Simulation summary

| Compound | Case | Method | Remark | Thermochemical threshold energy at 0 K [eV] |
|---|---|---|---|---|
| gas-phase ion-pair formation e⁻ + AlMe(iPr) → Al(iPr)⁺ + CH3⁻ + e⁻ | - | PBE0-D3(BJ)//ωB97X-D3(BJ) | not checked against measurements | 9.13 |
| the gas-phase dissociative electron attachment e⁻ + SiEt(NMe2) → Si(NMe2)⁻ + C2H5 | - | B2GP-PLYP-D3(BJ)//ωB97X-D3(BJ) | not checked against measurements; a ground state's spin is unsure | 2.72 |
| Hf(OH)₂ + F⁺ + 2e⁻ channel in the electron ionization of gas-phase HfF(OH)₂ | - | B2GP-PLYP-D3(BJ)//ωB97X-D3(BJ) | not checked against measurements | 24.03 |
| InBr⁺ formation from gas-phase InHBr (e⁻ + InHBr → InBr⁺ + H + 2e⁻) | - | ωB97M-V//ωB97X-D3(BJ) | not checked against measurements | 10.05 |
| electron-impact ion-pair formation from gas-phase SiH₂I₂ giving SiH₂I⁺ and I⁻ | - | ωB97M-V//ωB97X-D3(BJ) | not checked against measurements | 7.68 |
| electron-impact ion-pair formation from gas-phase CF₃CH₂OCF₂CHF₂ giving CHF₂CFOCH₂CF₃⁺ and F⁻ | parent molecule: 1,1,2,2-tetrafluoroethyl 2,2,2-trifluoroethyl ether | ωB97M-V//ωB97X-D3(BJ) | not checked against measurements | 9.42 |
| the gas-phase dissociative ionization e⁻ + Mo(CO)4(NH3) → Mo(CO)3(NH3)⁺ + CO + 2 e⁻ | - | B2GP-PLYP-D3(BJ)//ωB97X-D3(BJ) | not checked against measurements | 9.05 |
| gas-phase ion-pair formation e⁻ + Ru(allyl)Cl(CO)2 → Ru(allyl)Cl(CO)⁻ + CO⁺ + e⁻ | - | r2SCAN-D4//ωB97X-D3(BJ) | not checked against measurements | 13.57 |
| gas-phase dissociative ionization e⁻ + Rh(OMe)2 → Rh(OMe) + OCH3⁺ (rearranged) + 2 e⁻ | - | CCSD(T)//ωB97X-D3(BJ) | not checked against measurements | 10.45 |
| gas-phase dissociative ionization e⁻ + SnCl2(OMe2) → SnCl2 + Me2O⁺ + 2 e⁻ | - | r2SCAN-D4//ωB97X-D3(BJ) | not checked against measurements | 10.21 |
| gas-phase dissociative electron attachment e⁻ + MoCpCl → MoCl + Cp⁻ | - | B2GP-PLYP-D3(BJ)//ωB97X-D3(BJ) | not checked against measurements | 2.29 |
| gas-phase dissociative electron attachment e⁻ + SbEtCl2 → SbEtCl + Cl⁻ | - | CCSD(T)//ωB97X-D3(BJ) | not checked against measurements | -0.07 |
| dissociative ionization of gaseous MoH(CO)₂ to MoH(CO)⁺ + CO + 2e⁻ by electron impact | - | CCSD(T)//ωB97X-D3(BJ) | not checked against measurements; some of this molecule's thresholds have a large triples correction | 8.76 |
| gas-phase dissociative ionization e⁻ + PdCp(OH) → PdCp + OH⁺ + 2 e⁻ | - | ωB97M-V//ωB97X-D3(BJ) | not checked against measurements; a ground state's spin is unsure; a structure keeps a stray imaginary mode | 15.49 |
| gas-phase dissociative ionization e⁻ + Sb(iPr)Cl2 → Sb(iPr)Cl + Cl⁺ + 2 e⁻ | - | B2GP-PLYP-D3(BJ)//ωB97X-D3(BJ) | not checked against measurements | 16.32 |
| gas-phase ion-pair formation e⁻ + ZrCl2(OiPr) → ZrCl2⁻ + OiPr⁺ (rearranged) + e⁻ | - | ωB97M-V//ωB97X-D3(BJ) | not checked against measurements | 9.34 |